Calculations on Ta₈C₅ (space group R3̄m) with revPBE yield an electronic density of states near the Fermi level (within about 0.4 eV) of 0.442 states/eV per atom. Calculations on NaCl-type lithium bromide with PBE yield a directionally averaged hole effective mass (harmonic mean) of 0.908 m₀. Calculations on Ni₅PtFe₂ (space group Pmmm) with PBEsol yield an electronic density of states near the Fermi level (within about 0.2 eV) of 0.791 states/eV per atom, a spin polarization around the Fermi energy of -56.73 % and a maximum site-projected spin moment of 2.927 Bohr magnetons. With PBE, we obtain for ZnMg₅O₆ (space group P2/m) ([001]–[100] shear strain: +0.75%) a softest optical mode frequency at q = 0 (negative if unstable) of 139.3 cm⁻¹, a relative permittivity εr (electronic contribution, averaged over directions) of 3.454 and an orientationally averaged refractive index in the long-wavelength limit of 1.859. With PBE, we obtain for fcc elemental rhodium an electronic density of states near the Fermi level (within about 0.2 eV) of 1.389 states/eV per atom, an average Fermi velocity of 5.827 10⁵ m/s, a modulus of rigidity (Hill average) of 155.9 GPa, an isotropic Young's modulus in the Voigt–Reuss–Hill (VRH) scheme of 389.7 GPa, an elastic stiffness c11 of 416.6 GPa and an elastic stiffness c12 of 181.1 GPa. Measurements on it find a shear modulus of 147 GPa (fcc, 298 K, annealed), a Young's modulus of 379 GPa (293 K, low reliability), a C11 of 413 GPa (fcc, 300 K) and a C12 of 194 GPa (fcc, 300 K). Calculations on Ge₂Sc₂Te₅ (space group P3̄m1) (+1% [11̄00] uniaxial strain) with LDA yield a directionally averaged hole effective mass (harmonic mean) of 0.589 m₀, an E_strain of 0.641 meV atom⁻¹ and a σ (uniaxial, tension positive) of 0.760 GPa. Calculations on ordered W₀.₅Mo₀.₅STe (space group P6̄m2) ([112̄0]–[11̄00] shear strain: +5.4%) with rev-vdW-DF2 yield an average distance from each atom to its closest neighbor of 2.564 Å, a shortest bond length from S to its first coordination sphere of 2.427 Å and a longest center-to-vertex distance in the S coordination polyhedron of 2.478 Å. Calculations on Ti₂AlCuO₆ (space group R3) with r²SCAN yield an E_form of -2.82 eV per atom. With PBEsol, we obtain for Mo₃TiN₄ (space group P6̄m2) (+1.6% [112̄0] uniaxial strain) a c of 11.19 Å, a theoretical density of 8.287 g/cm³, an average distance from each atom to its closest neighbor of 2.130 Å, a shortest bond length from Mo to its first coordination sphere of 2.117 Å, a longest center-to-vertex distance in the Mo coordination polyhedron of 2.221 Å and a ⟨ε⊥⟩ of -0.364 %. With vdW-DF-C09, we obtain for MnCo₂ (space group I4/mcm) a net spin moment of 0.79 μB per atom. With vdW-DF-cx, we obtain for ordered Hf₀.₅Ti₀.₅N (space group P6̄m2) an electronic density of states near the Fermi level (within about 0.2 eV) of 0.276 states/eV per atom and an average Fermi velocity of 4.966 10⁵ m/s. With rVV10, we obtain for ZnPb₂F₆ (space group I4/mmm) an average electron effective mass of 0.83 m₀.